Relaxed structures from a DFT study of S substituting for Al at the coincidence interface of Al3Sc(111) with N-terminated wurtzite AlN(000-1)

They can include metastable forms and reference structures, such as a clean host or a free molecule. Learned potentials proposed many of the starting structures, and made any amorphous part.

A periodic cell (Al132N52SSc27), relaxed in r2SCAN with the first 42 atoms held:
212
Lattice="11.5584 0 0 -5.7792 10.0099 0 0.4357 -1.8215 26.6868" pbc="T T T"
Al 9.463 2.091 21.524
N 1.896 -0.734 21.646
N 5.02 0.044 21.645
N 8.093 0.797 21.587
N -0.288 1.554 21.588
N 5.932 3.157 21.632
N -2.54 3.924 21.591
N 0.586 4.606 21.641
N 3.678 5.422 21.628
N -1.651 6.96 21.646
N 4.521 8.515 21.634
N 2.839 2.342 21.706
N 6.767 6.238 21.708
N 1.432 7.695 21.701
Al 0.093 -0.245 22.242
Al 3.24 0.523 22.241
Al 6.345 1.363 22.238
Al 4.173 3.673 22.249
Al -1.172 5.153 22.244
Al 1.919 5.875 22.246
Al 4.947 6.727 22.242
Al -3.413 7.491 22.241
Al -0.34 8.261 22.237
Al 8.54 -0.987 22.253
Al 1.031 2.829 22.266
Al 7.252 4.425 22.26
Al 2.216 -0.417 24.783
Al 5.123 -0.433 24.786
Al 5.075 4.538 24.823
Al 2.209 4.629 24.821
Al -2.12 7.066 24.789
Al 3.72 7.064 24.816
Al 8.05 -0.421 24.884
Al 10.939 -0.405 24.853
Al 6.552 2.018 24.858
Al 0.74 2.106 24.886
Sc 3.612 2.074 24.883
Al 7.989 4.525 24.888
Al -0.712 4.599 24.859
Sc 6.587 7.032 24.88
Sc 0.801 7.121 24.885
Sc 9.444 2.069 24.973
Al 3.243 2.19 0.537
Al 1.781 4.723 0.54
Al 4.682 4.686 0.518
Al 0.336 7.213 0.52
Al 6.114 7.186 0.539
Al -3.98 9.715 0.54
Al -1.108 9.706 0.539
Al 1.823 9.704 0.538
Al 4.698 9.713 0.524
Sc 0.374 2.221 0.581
Sc 6.137 2.164 0.576
Al 9.041 2.189 0.574
Al -1.1 4.723 0.576
Al 7.554 4.687 0.574
Sc -2.574 7.213 0.581
Sc 3.24 7.204 0.581
Al 0.36 0.51 2.935
Sc 3.245 0.51 2.922
Al 6.141 0.5 2.917
Sc 9.036 0.5 2.922
Al -1.081 3.011 2.95
Al 1.797 3.012 2.925
Al 4.691 3.001 2.918
Al 7.583 3.002 2.939
Al -2.54 5.508 2.936
Sc 0.361 5.523 2.915
Al 3.242 5.514 2.921
Sc 6.12 5.506 2.909
Al -3.99 8.016 2.926
Al -1.094 8.019 2.922
Al 1.809 8.018 2.928
Al 4.689 8.013 2.935
Al 1.797 1.326 5.307
Al 4.705 1.328 5.279
Al 7.601 1.305 5.297
Al 10.479 1.313 5.325
Al 0.369 3.826 5.314
Sc 3.246 3.823 5.267
Al 6.135 3.83 5.288
Sc 9.034 3.818 5.332
Al -1.065 6.316 5.276
Al 1.822 6.33 5.299
Al 4.685 6.329 5.297
Al 7.57 6.32 5.269
Al -2.534 8.833 5.29
Sc 0.366 8.83 5.278
Al 3.26 8.83 5.319
Sc 6.139 8.831 5.309
Al 3.276 2.088 7.645
Sc 6.178 2.119 7.634
Al 4.694 4.617 7.642
Sc -2.541 7.076 7.584
Al 0.391 7.08 7.595
Al 6.143 7.131 7.622
Al 4.649 -0.364 7.656
Al 7.571 -0.386 7.685
Al 10.518 -0.352 7.744
Al 1.842 -0.336 7.739
Sc 0.368 2.14 7.722
Al 9.048 2.116 7.707
Al -1.07 4.606 7.721
Al 1.844 4.609 7.68
Al 7.58 4.616 7.679
Sc 3.284 7.154 7.747
Al -1.077 7.899 9.735
Al -3.956 7.98 9.847
Al 4.725 2.81 9.91
Al 6.011 0.328 9.962
Al 2.04 2.843 10.019
Al 3.311 5.424 10.017
Sc 6.129 5.505 10.016
Sc 8.937 0.483 10.083
Al 7.57 2.978 10.083
Al -2.559 5.439 10.114
Sc 0.414 5.373 10.112
Al 1.776 7.925 10.105
Al -1.05 2.911 10.168
Al 4.784 8.106 10.241
Al 0.492 0.508 10.3
S -2.483 8.476 11.668
Sc 3.27 0.885 12.069
Al 6.33 1.581 12.324
Sc 3.864 3.823 12.298
Sc -0.054 8.453 12.259
Al 9.226 2.197 12.413
Al 0.892 3.05 12.358
Al 7.374 4.445 12.398
Al -1.286 4.854 12.396
Al 1.938 6.14 12.427
Al 4.682 6.464 12.371
Al 3.022 8.918 12.405
Sc -4.867 8.407 12.613
N 8.594 -0.974 14.331
N 0.18 -0.263 14.329
N 3.231 0.637 14.254
N 6.371 1.367 14.284
N 9.452 2.074 14.328
N 0.951 2.898 14.29
N 7.223 4.454 14.334
N -1.252 5.213 14.298
N 5.031 6.771 14.301
N -0.324 8.305 14.328
N 4.099 3.683 14.372
N 1.869 5.98 14.372
N -3.534 7.582 14.358
Al 4.992 0.104 14.816
Al -0.323 1.529 14.804
Al 2.76 2.391 14.836
Al 5.884 3.169 14.838
Al -2.56 3.897 14.839
Al 0.527 4.707 14.847
Al -1.735 7.039 14.781
Al 1.953 -0.643 14.942
Al 8.126 0.815 14.855
Al 3.665 5.485 14.864
Al 6.794 6.25 14.87
Al 1.445 7.769 14.874
Al 4.595 8.544 14.889
N 5 0.08 16.733
N 2.772 2.377 16.741
N 5.897 3.144 16.746
N 0.553 4.677 16.748
N -1.674 6.995 16.719
N 1.924 -0.68 16.818
N 8.122 0.825 16.785
N -0.334 1.59 16.761
N -2.551 3.895 16.776
N 3.672 5.468 16.767
N 6.773 6.222 16.772
N 1.442 7.764 16.764
N 4.56 8.522 16.782
Al 8.557 -0.989 17.299
Al 0.125 -0.21 17.287
Al 3.242 0.602 17.319
Al 6.326 1.352 17.278
Al 9.459 2.106 17.313
Al 1.009 2.884 17.278
Al 4.112 3.658 17.271
Al 7.216 4.433 17.284
Al -1.216 5.211 17.267
Al 1.885 5.964 17.292
Al 5.008 6.729 17.318
Al -3.438 7.502 17.284
Al -0.343 8.279 17.267
N 8.54 -1.01 19.196
N 0.125 -0.235 19.186
N 3.237 0.576 19.218
N 6.317 1.343 19.177
N 1.045 2.869 19.183
N 4.125 3.646 19.186
N 7.217 4.446 19.188
N -1.196 5.205 19.173
N 1.89 5.944 19.197
N 5.003 6.726 19.215
N -3.435 7.488 19.201
N -0.331 8.269 19.188
N 9.459 2.101 19.322
Al 1.908 -0.73 19.737
Al 5.003 0.049 19.744
Al 8.042 0.751 19.681
Al -0.22 1.553 19.685
Al 5.901 3.149 19.737
Al -2.567 4.002 19.682
Al 0.573 4.653 19.742
Al 3.672 5.435 19.735
Al -1.656 6.989 19.739
Al 4.547 8.514 19.743
Al 2.821 2.367 19.773
Al 6.773 6.236 19.77
Al 1.43 7.717 19.763

A periodic cell (Al132N52SSc27), relaxed in r2SCAN with the first 42 atoms held:
212
Lattice="11.5584 0 0 -5.7792 10.0099 0 0.4357 -1.8215 26.6868" pbc="T T T"
Al 9.463 2.091 21.524
N 1.896 -0.734 21.646
N 5.02 0.044 21.645
N 8.093 0.797 21.587
N -0.288 1.554 21.588
N 5.932 3.157 21.632
N -2.54 3.924 21.591
N 0.586 4.606 21.641
N 3.678 5.422 21.628
N -1.651 6.96 21.646
N 4.521 8.515 21.634
N 2.839 2.342 21.706
N 6.767 6.238 21.708
N 1.432 7.695 21.701
Al 0.093 -0.245 22.242
Al 3.24 0.523 22.241
Al 6.345 1.363 22.238
Al 4.173 3.673 22.249
Al -1.172 5.153 22.244
Al 1.919 5.875 22.246
Al 4.947 6.727 22.242
Al -3.413 7.491 22.241
Al -0.34 8.261 22.237
Al 8.54 -0.987 22.253
Al 1.031 2.829 22.266
Al 7.252 4.425 22.26
Al 2.216 -0.417 24.783
Al 5.123 -0.433 24.786
Al 5.075 4.538 24.823
Al 2.209 4.629 24.821
Al -2.12 7.066 24.789
Al 3.72 7.064 24.816
Al 8.05 -0.421 24.884
Al 10.939 -0.405 24.853
Al 6.552 2.018 24.858
Al 0.74 2.106 24.886
Sc 3.612 2.074 24.883
Al 7.989 4.525 24.888
Al -0.712 4.599 24.859
Sc 6.587 7.032 24.88
Sc 0.801 7.121 24.885
Sc 9.444 2.069 24.973
Al 3.233 2.201 0.541
Al 1.77 4.735 0.545
Al 4.674 4.699 0.528
Al 0.327 7.224 0.525
Al 6.106 7.197 0.546
Al -3.991 9.728 0.543
Al -1.116 9.716 0.54
Al 1.81 9.716 0.545
Al 4.69 9.725 0.529
Sc 0.365 2.233 0.591
Sc 6.128 2.177 0.582
Al 9.031 2.201 0.582
Al -1.109 4.733 0.585
Al 7.545 4.698 0.582
Sc -2.584 7.224 0.588
Sc 3.232 7.217 0.582
Sc 3.227 0.531 2.925
Al 6.124 0.523 2.924
Sc 9.017 0.523 2.932
Al 1.784 3.036 2.935
Al 4.677 3.024 2.93
Sc 0.343 5.543 2.928
Al 3.225 5.539 2.931
Sc 6.108 5.532 2.927
Al -4.007 8.039 2.937
Al -1.111 8.038 2.925
Al 1.789 8.038 2.928
Al 4.674 8.038 2.942
Al 0.343 0.535 2.952
Al -1.097 3.032 2.97
Al 7.569 3.027 2.953
Al -2.555 5.53 2.955
Al 7.578 1.337 5.311
Al 1.776 1.37 5.326
Al 4.679 1.356 5.3
Al 0.346 3.839 5.339
Sc 3.23 3.866 5.279
Al 6.118 3.858 5.307
Al -1.096 6.344 5.308
Al 1.773 6.348 5.309
Al 4.667 6.361 5.305
Al 7.538 6.351 5.311
Al -2.546 8.844 5.286
Sc 0.344 8.854 5.277
Al 3.23 8.859 5.32
Sc 6.116 8.87 5.334
Al 10.459 1.349 5.352
Sc 9.004 3.846 5.357
Al 4.629 -0.343 7.644
Al 3.285 2.165 7.642
Al 7.511 -0.368 7.695
Al 1.895 -0.315 7.65
Al 10.39 -0.331 7.728
Sc 6.179 2.151 7.672
Al -1.086 4.648 7.717
Al 1.805 4.626 7.696
Al 4.691 4.659 7.66
Al 7.551 4.674 7.713
Sc -2.6 7.134 7.652
Al 0.308 7.148 7.663
Sc 3.197 7.151 7.685
Al 6.084 7.216 7.7
Sc 0.368 2.134 7.82
Al 9.032 2.156 7.753
Al 4.731 2.861 9.922
Al -1.269 8.028 9.896
Al 5.879 0.325 10.016
Al 1.669 7.948 10.035
Al -4.067 8.147 9.99
S 1.508 0.546 10.076
Sc 8.778 0.514 10.124
Al 2.095 2.966 10.118
Sc 0.395 5.389 10.116
Al -2.564 5.481 10.102
Al 3.309 5.511 10.053
Sc 6.143 5.585 10.086
Al 4.589 8.095 10.071
Al -1.169 3.026 10.155
Al 7.539 3.046 10.159
Sc 3.361 0.609 11.945
Sc -0.03 -0.15 12.044
Al 6.392 1.53 12.328
Sc 3.874 3.856 12.3
Al -3.209 7.323 12.325
Sc -0.011 8.38 12.29
Al 0.727 2.915 12.4
Al 7.424 4.467 12.433
Al 1.956 6.189 12.439
Al 4.787 6.647 12.426
Al 2.952 8.859 12.425
Al 9.361 2.207 12.451
Al -1.289 5.019 12.458
N 3.241 0.575 14.149
N 0.122 -0.204 14.241
N -3.421 7.472 14.245
N 6.374 1.354 14.283
N 0.987 2.912 14.329
N 8.582 -0.968 14.372
N 9.441 2.095 14.372
N 4.108 3.655 14.361
N 7.234 4.427 14.351
N -1.205 5.186 14.383
N 1.896 5.96 14.381
N 5.019 6.726 14.358
N -0.306 8.282 14.355
Al 1.909 -0.709 14.739
Al 4.998 0.079 14.799
Al -0.325 1.575 14.828
Al 2.775 2.341 14.803
Al 5.89 3.147 14.841
Al 6.79 6.225 14.841
Al -1.639 6.996 14.845
Al 4.596 8.53 14.84
Al 8.127 0.814 14.875
Al -2.546 3.898 14.879
Al 0.573 4.691 14.882
Al 3.675 5.457 14.888
Al 1.469 7.757 14.884
N 1.915 -0.722 16.683
N 5.003 0.069 16.718
N 2.787 2.34 16.716
N 5.904 3.135 16.748
N 6.799 6.225 16.744
N 8.123 0.823 16.801
N -0.326 1.584 16.771
N -2.543 3.891 16.806
N 0.575 4.669 16.781
N 3.681 5.443 16.786
N -1.659 6.99 16.751
N 1.455 7.749 16.777
N 4.577 8.52 16.753
Al 8.574 -0.996 17.287
Al 0.142 -0.227 17.26
Al 3.228 0.559 17.274
Al 6.325 1.343 17.281
Al 9.463 2.098 17.326
Al 1.03 2.869 17.275
Al 4.117 3.632 17.273
Al 7.222 4.431 17.283
Al -1.198 5.198 17.285
Al 1.901 5.955 17.311
Al 5.021 6.726 17.294
Al -3.431 7.502 17.283
Al -0.324 8.278 17.275
N 8.552 -1.015 19.19
N 0.141 -0.243 19.167
N 3.229 0.554 19.189
N 6.316 1.337 19.179
N 1.056 2.859 19.182
N 4.127 3.631 19.187
N 7.216 4.447 19.187
N -1.189 5.201 19.185
N 1.899 5.94 19.211
N 5.012 6.723 19.201
N -3.433 7.49 19.196
N -0.321 8.268 19.193
N 9.464 2.095 19.329
Al 1.909 -0.735 19.744
Al 5.001 0.044 19.74
Al 8.045 0.744 19.678
Al -0.214 1.545 19.68
Al 5.903 3.144 19.737
Al -2.565 3.999 19.681
Al 0.582 4.646 19.742
Al 3.681 5.429 19.73
Al -1.649 6.987 19.738
Al 4.555 8.509 19.737
Al 2.825 2.35 19.767
Al 6.775 6.235 19.77
Al 1.44 7.715 19.764

A periodic cell (Al132N52SSc27), relaxed in r2SCAN with the first 42 atoms held:
212
Lattice="11.5584 0 0 -5.7792 10.0099 0 0.4357 -1.8215 26.6868" pbc="T T T"
Al 9.463 2.091 21.524
N 1.896 -0.734 21.646
N 5.02 0.044 21.645
N 8.093 0.797 21.587
N -0.288 1.554 21.588
N 5.932 3.157 21.632
N -2.54 3.924 21.591
N 0.586 4.606 21.641
N 3.678 5.422 21.628
N -1.651 6.96 21.646
N 4.521 8.515 21.634
N 2.839 2.342 21.706
N 6.767 6.238 21.708
N 1.432 7.695 21.701
Al 0.093 -0.245 22.242
Al 3.24 0.523 22.241
Al 6.345 1.363 22.238
Al 4.173 3.673 22.249
Al -1.172 5.153 22.244
Al 1.919 5.875 22.246
Al 4.947 6.727 22.242
Al -3.413 7.491 22.241
Al -0.34 8.261 22.237
Al 8.54 -0.987 22.253
Al 1.031 2.829 22.266
Al 7.252 4.425 22.26
Al 2.216 -0.417 24.783
Al 5.123 -0.433 24.786
Al 5.075 4.538 24.823
Al 2.209 4.629 24.821
Al -2.12 7.066 24.789
Al 3.72 7.064 24.816
Al 8.05 -0.421 24.884
Al 10.939 -0.405 24.853
Al 6.552 2.018 24.858
Al 0.74 2.106 24.886
Sc 3.612 2.074 24.883
Al 7.989 4.525 24.888
Al -0.712 4.599 24.859
Sc 6.587 7.032 24.88
Sc 0.801 7.121 24.885
Sc 9.444 2.069 24.973
Al 3.258 2.226 0.538
Al 4.692 4.72 0.522
Al 1.792 4.76 0.54
Al 0.351 7.245 0.522
Al 6.127 7.216 0.539
Al -1.093 9.74 0.536
Al 1.833 9.737 0.538
Al 4.709 9.747 0.519
Al -3.965 9.751 0.533
Sc 6.15 2.199 0.578
Al 9.052 2.222 0.576
Sc 0.39 2.257 0.577
Al 7.567 4.72 0.576
Al -1.087 4.756 0.574
Sc -2.56 7.248 0.579
Sc 3.253 7.238 0.578
Al 0.386 0.578 2.918
Sc 3.273 0.574 2.914
Al 6.166 0.564 2.918
Sc 9.057 0.561 2.914
Al -1.06 3.076 2.943
Al 1.827 3.082 2.92
Al 4.716 3.067 2.925
Al 7.606 3.066 2.943
Al -2.516 5.571 2.938
Sc 0.38 5.588 2.92
Al 3.265 5.579 2.928
Sc 6.145 5.566 2.914
Al -3.96 8.074 2.917
Al -1.069 8.082 2.92
Al 1.833 8.078 2.928
Al 4.709 8.069 2.925
Al 1.841 1.421 5.281
Al 4.742 1.417 5.293
Al 7.639 1.391 5.306
Al 10.517 1.419 5.28
Al 0.403 3.935 5.297
Sc 3.286 3.924 5.287
Al 6.171 3.93 5.32
Sc 9.065 3.909 5.34
Al -1.046 6.415 5.293
Al 1.853 6.424 5.314
Al 4.715 6.42 5.3
Al 7.613 6.407 5.273
Al -2.49 8.918 5.278
Sc 0.407 8.919 5.272
Al 3.29 8.909 5.309
Sc 6.168 8.915 5.275
Al 4.703 -0.267 7.638
Al 1.895 -0.202 7.605
Al 10.609 -0.184 7.623
Sc -2.533 7.218 7.642
Al 0.397 7.22 7.636
Al 6.247 7.266 7.571
Al 7.607 -0.293 7.699
Al 3.334 2.208 7.664
Sc 6.236 2.216 7.66
Al 9.088 2.215 7.729
Sc 0.42 2.322 7.659
Al -1.057 4.746 7.718
Al 7.622 4.742 7.745
Al 1.891 4.761 7.685
Al 4.759 4.757 7.707
Sc 3.345 7.282 7.778
Al -1.101 8.092 9.826
S 5.07 8.489 9.77
Al 0.819 0.834 9.923
Al 4.817 2.929 9.928
Al 6.003 0.405 10.02
Al 2.171 3.1 10.026
Al 1.676 7.996 10.047
Al -3.771 8.436 9.997
Sc 9.047 0.443 10.095
Al -1.067 3.013 10.147
Al 7.647 3.061 10.114
Sc 0.416 5.453 10.112
Al 3.324 5.553 10.086
Sc 6.194 5.849 10.133
Al -2.514 5.599 10.153
Sc 3.252 0.631 11.956
Sc 11.522 -0.569 12.16
Al 0.823 2.822 12.316
Sc 3.927 3.894 12.32
Al -3.547 7.216 12.318
Sc -0.035 8.402 12.299
Al 6.309 1.598 12.363
Al 9.275 2.204 12.422
Al 7.388 4.392 12.431
Al -1.28 4.928 12.427
Al 1.904 6.197 12.466
Al 4.756 6.722 12.513
Al 2.919 8.821 12.505
N 3.202 0.54 14.141
N -3.473 7.432 14.247
N 0.092 -0.251 14.29
N 6.336 1.331 14.307
N 9.418 2.062 14.347
N 0.948 2.848 14.268
N -1.232 5.153 14.345
N 8.532 -0.982 14.438
N 4.077 3.634 14.378
N 7.208 4.397 14.363
N 1.865 5.924 14.399
N 4.971 6.673 14.445
N -0.354 8.255 14.351
Al 1.886 -0.749 14.766
Al 4.963 0.054 14.805
Al -0.36 1.535 14.833
Al 2.746 2.314 14.788
Al -1.681 6.96 14.827
Al 8.093 0.8 14.894
Al 5.861 3.126 14.858
Al -2.57 3.867 14.869
Al 0.542 4.642 14.857
Al 3.633 5.42 14.931
Al 6.751 6.182 14.873
Al 1.423 7.729 14.892
Al 4.545 8.491 14.88
N 1.898 -0.749 16.697
N 4.976 0.048 16.722
N 2.758 2.315 16.708
N -1.685 6.96 16.738
N 8.1 0.814 16.816
N -0.349 1.563 16.771
N 5.878 3.118 16.761
N -2.562 3.868 16.799
N 0.547 4.632 16.761
N 3.646 5.413 16.819
N 6.78 6.199 16.768
N 1.42 7.722 16.786
N 4.549 8.498 16.784
Al 8.543 -1.015 17.291
Al 0.12 -0.249 17.266
Al 3.206 0.54 17.281
Al 6.301 1.325 17.288
Al 9.444 2.082 17.337
Al 1.008 2.845 17.28
Al 4.09 3.606 17.284
Al 7.205 4.407 17.292
Al -1.219 5.173 17.28
Al 1.867 5.929 17.314
Al 4.996 6.701 17.304
Al -3.449 7.475 17.294
Al -0.354 8.254 17.276
N 8.534 -1.026 19.195
N 0.13 -0.254 19.171
N 3.216 0.544 19.192
N 6.301 1.324 19.184
N 1.044 2.847 19.183
N 4.112 3.614 19.194
N 7.207 4.432 19.193
N -1.2 5.189 19.181
N 1.878 5.926 19.213
N 4.999 6.708 19.209
N -3.443 7.477 19.202
N -0.34 8.256 19.193
N 9.455 2.087 19.332
Al 1.899 -0.746 19.746
Al 4.989 0.033 19.742
Al 8.034 0.734 19.681
Al -0.223 1.533 19.683
Al 5.892 3.132 19.74
Al -2.575 3.99 19.685
Al 0.569 4.634 19.746
Al 3.666 5.417 19.73
Al -1.66 6.975 19.742
Al 4.542 8.498 19.736
Al 2.813 2.339 19.773
Al 6.763 6.222 19.772
Al 1.425 7.705 19.764

A slab (Al132N52SSc27, net moment 6.4 μB), relaxed in r2SCAN with the first 42 atoms held:
212
Lattice="11.5584 0 0 -5.7792 10.0099 0 0 0 37.7" pbc="T T F"
N 8.093 0.797 13.529
N -0.288 1.554 13.53
Al 9.463 2.091 13.466
N 9.018 3.924 13.533
N 5.02 0.044 13.587
N 2.839 2.342 13.647
N 5.932 3.157 13.574
N 0.586 4.606 13.583
N 3.678 5.422 13.57
N 6.767 6.238 13.65
N -1.651 6.96 13.588
N 1.432 7.695 13.643
N 4.521 8.515 13.576
N -3.883 9.276 13.588
Al 3.24 0.523 14.183
Al 6.345 1.363 14.18
Al 1.031 2.829 14.208
Al 4.173 3.673 14.19
Al 7.252 4.425 14.202
Al -1.172 5.153 14.186
Al 1.919 5.875 14.188
Al 4.947 6.727 14.184
Al -3.413 7.491 14.183
Al -0.34 8.261 14.179
Al 2.761 9.023 14.195
Al 5.872 9.765 14.184
Al -2.12 7.066 16.731
Al -3.563 9.593 16.725
Al -0.656 9.577 16.728
Al 6.552 2.018 16.8
Al 0.74 2.106 16.828
Sc 3.612 2.074 16.824
Al 5.075 4.538 16.765
Al 7.989 4.525 16.83
Al -0.712 4.599 16.801
Al 2.209 4.629 16.763
Sc 6.587 7.032 16.822
Sc 0.801 7.121 16.827
Al 3.72 7.064 16.758
Al 2.271 9.589 16.826
Al 5.16 9.605 16.795
Sc 9.444 2.069 16.915
N 3.24 0.551 6.542
N 4.124 3.631 6.534
N 1.892 5.927 6.54
N 5.008 6.716 6.501
N -3.433 7.481 6.542
N -0.328 8.248 6.52
N 6.351 1.312 6.553
N 0.998 2.846 6.59
N 7.237 4.399 6.554
N -1.214 5.17 6.566
N 2.786 9.017 6.56
N 5.895 9.795 6.615
Al 5.07 0.016 6.835
N 9.461 2.09 6.814
Al 0.519 4.604 6.849
Al -1.601 6.952 6.843
Al 4.616 8.488 6.845
Al 8.087 0.833 6.873
Al -0.296 1.562 6.859
Al 2.733 2.363 6.863
Al 5.918 3.053 6.857
Al 9.06 3.909 6.875
Al 3.721 5.473 6.853
Al 6.728 6.217 6.851
Al 1.394 7.744 6.859
Al -3.929 9.295 6.878
N 4.982 0.037 8.81
Al 9.452 2.083 8.833
N 2.843 2.329 8.798
N 5.895 3.166 8.797
N 0.59 4.684 8.816
N 3.657 5.402 8.799
N 6.806 6.215 8.793
N -1.682 6.985 8.814
N 1.465 7.715 8.797
N 4.523 8.494 8.816
N -3.842 9.263 8.815
N 8.104 0.757 8.889
N 8.976 3.917 8.889
N -0.307 1.581 8.966
Al 6.319 1.326 9.183
Al 1.042 2.874 9.186
Al -1.202 5.192 9.195
Al 5 6.709 9.203
Al -0.334 8.254 9.205
Al 5.893 9.766 9.172
Al 3.244 0.541 9.295
Al 4.125 3.63 9.287
Al 7.218 4.434 9.29
Al 1.899 5.936 9.291
Al -3.424 7.479 9.295
Al 2.779 8.988 9.295
N 6.309 1.343 11.149
N 3.227 0.55 11.217
N 1.07 2.87 11.162
N 4.128 3.632 11.203
N 7.208 4.443 11.202
N -1.182 5.19 11.159
N 1.904 5.939 11.21
N 5.007 6.704 11.169
N -3.436 7.475 11.218
N -0.317 8.253 11.18
N 2.762 8.981 11.209
N 5.908 9.738 11.151
Al 8.073 0.78 11.544
Al -0.274 1.557 11.459
N 9.448 2.096 11.456
Al 5.015 0.04 11.64
Al 9.009 3.947 11.551
Al 0.578 4.636 11.643
Al -1.644 6.965 11.643
Al 4.556 8.501 11.639
Al 2.809 2.349 11.678
Al 5.908 3.131 11.657
Al 3.682 5.429 11.652
Al 6.768 6.224 11.681
Al 1.436 7.714 11.678
Al -3.891 9.273 11.656
Sc 0.805 0.429 19.224
Al 3.675 0.388 19.168
Sc 6.567 0.367 19.219
Al 9.471 0.383 19.202
Al -0.662 2.932 19.205
Al 2.206 2.934 19.17
Al 5.118 2.894 19.152
Al 7.974 2.897 19.205
Sc -2.148 5.418 19.226
Al 0.766 5.408 19.15
Sc 3.67 5.41 19.222
Al 6.543 5.383 19.173
Al -3.548 7.925 19.169
Al -0.684 7.912 19.166
Al 2.255 7.909 19.17
Al 5.122 7.923 19.151
Al 5.112 1.232 21.549
Sc 0.78 3.752 21.549
Sc -2.111 8.742 21.547
Al -0.654 1.239 21.571
Al 2.225 1.242 21.559
Al 8.004 1.232 21.567
Al -2.115 3.747 21.575
Al 3.665 3.744 21.555
Sc 6.548 3.735 21.557
Al -3.562 6.242 21.563
Al -0.672 6.245 21.554
Al 2.232 6.242 21.553
Al 5.115 6.238 21.562
Al -4.994 8.748 21.561
Al 0.783 8.74 21.551
Sc 3.678 8.739 21.55
Al 0.779 2.071 23.925
Sc 3.668 2.078 23.916
Al 6.562 2.083 23.928
Sc 9.454 2.074 23.944
Al -0.664 4.571 23.937
Al 2.227 4.576 23.918
Al 5.114 4.574 23.925
Al 8.005 4.572 23.939
Al -2.109 7.074 23.925
Sc 0.784 7.072 23.906
Al 3.675 7.072 23.918
Sc 6.559 7.073 23.938
Al -3.551 9.581 23.92
Al -0.662 9.582 23.903
Al 2.234 9.579 23.921
Al 5.12 9.582 23.927
Sc 6.567 0.416 26.237
Sc 0.782 0.395 26.289
Al 3.675 0.404 26.257
Al 9.455 0.423 26.33
Al -0.682 2.896 26.331
Al 2.222 2.896 26.299
Al 5.111 2.915 26.3
Al 8.005 2.907 26.341
Sc -2.11 5.403 26.3
Al 0.78 5.415 26.29
Sc 3.667 5.405 26.285
Al 6.562 5.394 26.317
Al -3.546 7.91 26.307
Al -0.654 7.919 26.25
Al 2.224 7.906 26.273
Al 5.118 7.905 26.299
Al 0.832 8.778 28.527
Al 5.163 1.283 28.555
Sc 0.761 3.731 28.636
Al -0.645 6.293 28.624
Sc 3.667 8.716 28.639
Al 2.221 1.205 28.671
Al 3.645 3.757 28.716
Al -3.529 6.238 28.681
Al 2.227 6.231 28.687
Al 5.062 6.201 28.683
Al -4.97 8.738 28.674
Sc -2.031 8.792 28.663
Al -0.688 1.214 28.831
Al 8.026 1.27 28.786
Sc 6.532 3.761 28.755
Al -2.109 3.71 28.854
Sc 0.709 7.355 30.931
Al 0.921 1.929 31.048
Sc 3.819 1.864 30.952
Al -0.555 4.811 30.978
Sc 6.502 6.947 30.988
Al 3.622 6.982 31.041
Al 5.185 9.525 30.999
Al 2.178 4.549 31.145
Al 4.867 4.592 31.124
Al -2.223 6.976 31.087
S -1.19 9.258 31.248
Al -3.696 9.444 31.159
